{"compound": "a-SiO2 (4.1 OH/nm²)", "system": "reaction O-H* + HfCl4 → O-HfCl3* + HCl, 1.45 nm² cell", "method": "r²SCAN+rVV10", "remark": "one patch of a glass that a learned potential made; the slab has a lower form", "length of the new Hf-O bond in the product [Å]": 1.97}
{"compound": "polar orthorhombic ZrO2 (space group 29) with cation-site Ca at 3.12% and compensating O vacancies on 1.56% of the O sublattice", "system": "(111) film at +2% biaxial strain, one quasi-random Zr31CaO63 cell, uniform polarization reversal with oxygen crossing the cation planes, through Pbcm", "method": "r²SCAN+rVV10", "mean travel of the anions relative to the cations [Å]": 0.764, "effective charge of an anion over its travel [e]": -2.01}
{"compound": "aqueous [Ni(C6H4O2)2(H2O)2]²⁻", "system": "octahedral, triplet, ligand bound by 4 phenolic O; ligand, in any protonation state: catecholate", "method": "B3LYP-D4/C-PCM with 12 explicit outer waters", "mean bond length from Ni to the ligand's phenolic O [Å]": 2.071, "mean bond length from Ni to water [Å]": 2.156, "number of hydrogen bonds donated to the outer waters": 4, "number of hydrogen bonds accepted from the outer waters": 8}
{"compound": "InN", "space_group": "P63mc, No. 186", "system": "In-site Al at an IDB* on the (10-10) plane, charge 0", "method": "HSE06 on r²SCAN geometries", "remark": "not checked against measurements", "segregation energy (on the site nearest the fault plane, negative if bound) [eV]": -0.061, "segregation energy (on the lowest site near the fault, negative if bound) [eV]": -0.109}
{"compound": "NH3 oxidative addition at the (acac)Rh fragment to form (acac)RhH(NH2) in the gas phase", "system": "acac: acetylacetonate", "method": "transition-state theory with Eckart tunneling on PW6B95-D3(BJ)//ωB97X-D3(BJ)", "remark": "the same calculation in ωB97M-V missed its lab check on rates; a ground state's spin is unsure; needs a change of spin, so may be far slower; may be far slower at low pressure", "log10 of the rate constant in cm³ molecule⁻¹ s⁻¹ (100 °C, singlet path, high-pressure limit)": -13.9, "log10 of the rate constant in cm³ molecule⁻¹ s⁻¹ (200 °C, singlet path, high-pressure limit)": -13.9, "log10 of the rate constant in cm³ molecule⁻¹ s⁻¹ (300 °C, singlet path, high-pressure limit)": -13.9, "log10 of the rate constant in cm³ molecule⁻¹ s⁻¹ (400 °C, singlet path, high-pressure limit)": -13.8}
{"compound": "gaseous W(iPr)F5", "system": "name: pentafluoro(isopropyl)tungsten", "method": "PBE0-D3(BJ)//ωB97X-D3(BJ)", "remark": "not checked against measurements", "vertical ionization energy [eV]": 10.46, "vertical electron affinity [eV]": 2.04, "adiabatic electron affinity [eV]": 2.61, "anion vertical detachment energy [eV]": 3.22}
{"compound": "V–Kr pair (neutral atoms, isolated)", "system": "lowest electronic state found, classical scattering by the repulsive part of the potential, by centre-of-mass energy", "method": "scalar-relativistic Hartree-Fock", "remark": "not checked against measurements", "momentum-transfer cross section (at 100 eV) [Å²]": 4.25, "momentum-transfer cross section (at 300 eV) [Å²]": 2.51, "momentum-transfer cross section (at 1000 eV) [Å²]": 1.27, "momentum-transfer cross section (at 3000 eV) [Å²]": 0.616}
{"compound": "gaseous OsF2", "system": "name: osmium difluoride", "method": "ωB97M-V//ωB97X-D3(BJ)", "remark": "the triplet is spin-contaminated, so the true gap may differ much", "electronic energy of the triplet relative to the quintet [eV]": 0.44}
{"compound": "amorphous InGaZnO_x (In/Ga/Zn molar ratio 5/1/6)", "system": "Zn atom (bonded to 4 O; 3.42 Å from the defect) at an O vacancy holding one H (charge +1; as H on metal; the missing O was bonded to 2 In and 2 Zn; nearest metals Zn at 2.2 Å, In at 2.2 Å, Zn at 2.6 Å, Zn at 2.6 Å and In at 2.7 Å)", "method": "DFT (r2SCAN)", "remark": "such values missed their lab check; a learned potential made the glass", "quadrupole coupling C_Q of ⁶⁷Zn [MHz]": -12.8, "field-gradient asymmetry η": 0.71}
{"compound": "antipolar orthorhombic Hf0.5Zr0.5O2 (space group Pbca) with substitutional aluminum at 6.25% of cation sites, charge-compensating vacancies at 1.56% of O sites and uncompensated vacancies at another 1.56% of O sites", "system": "stress-free, one quasi-random Hf15Zr15Al2O62 cell", "method": "r²SCAN+rVV10", "effective coordination number of Al": 4.9, "mean bond length of Al [Å]": 1.907, "effective coordination number of Hf": 6.8, "mean bond length of Hf [Å]": 2.131, "effective coordination number of Zr": 6.4, "mean bond length of Zr [Å]": 2.137}
{"compound": "N2H4 adsorbed on Rh(211)", "method": "RPBE//rev-vdW-DF2", "remark": "the same calculation in rev-vdW-DF2 missed its lab check", "adsorption energy (negative if bound) [eV]": -0.93, "formation energy (against NH3(g) and H2(g)) [eV]": 1.08}
{"compound": "H_i point defect near the interface of a-Al2O3 on a-InGaZnO4", "system": "4.7 Å into the amorphous InGaZnO4 from interface 1, bonded to 1 O at charge +1, bonded to 1 In + 1 Zn at charge -1", "method": "hybrid DFT (HSE06)", "remark": "one site in one model; one charge is only metastable; the glass itself may hold the carrier; includes a wider rearrangement of the stack; not converged with the cell's size; its depth differs with its charge; this method missed its lab check; includes rebonding", "mass-weighted displacement ΔQ between the charge states (+1/-1) [amu^½ Å]": 31.2}
{"compound": "step c-[CH(SiH2)CHCHCHCH](ad) → c-[CH(SiH)CHCHCHCH](ad) + H(ad) on the Si-terminated (011) facet of PtSi (b < a < c)", "method": "harmonic transition-state theory on RPBE//rev-vdW-DF2", "remark": "the barrier may be too low, as DFT didn't follow the whole path", "log10 of the forward rate constant in s⁻¹ (200 °C)": 6.1, "log10 of the forward rate constant in s⁻¹ (300 °C)": 7.3, "log10 of the forward rate constant in s⁻¹ (400 °C)": 8.2, "log10 of the backward rate constant in s⁻¹ (300 °C, per site at unit coverages)": 4.5}
{"compound": "gas-phase reaction Si(OCH3)3(CH2CH2CH3) + Si(OH)(OSiH3)3 → Si(OCH3)2(CH2CH2CH3)(OSi(OSiH3)3) + CH3OH", "system": "second reactant: a molecular model of a lone silanol; surface modeled: silica", "method": "r²SCAN-D4//ωB97X-D3(BJ)", "remark": "not checked against measurements", "activation enthalpy at 298 K (from separated reactants, singlet path) [kJ/mol]": 46.7}
{"compound": "gas-phase reaction SbI3 + NH3 → SbI2(NH2) + HI", "method": "transition-state theory on PBE0-D3(BJ)//ωB97M-V", "remark": "not checked against measurements; the saddle lies below the separated products; the barrier from the reactants' complex may be much higher", "log10 of the rate per molecule in s⁻¹ under 100 Pa of the co-reactant (200 °C)": -4.5, "log10 of the rate per molecule in s⁻¹ under 100 Pa of the co-reactant (300 °C)": -3.2, "log10 of the rate per molecule in s⁻¹ under 100 Pa of the co-reactant (400 °C)": -2.3}
{"compound": "(111)-cut slab of cubic HfO2 (P-43m) with 3 cationic layers and vacuum on both sides", "system": "bare, held to its symmetry", "method": "HSE06 on r²SCAN+rVV10 geometries", "remark": "not checked against measurements; keeps its phase only while its symmetry is held; the k-mesh can miss a band edge", "ionisation energy (face with the higher vacuum level) [eV]": 7.78, "ionisation energy (face with the lower vacuum level) [eV]": 7.76, "electron affinity (face with the higher vacuum level) [eV]": 2.02, "electron affinity (face with the lower vacuum level) [eV]": 2.00, "calculated band gap (counting any surface states) [eV]": 5.76}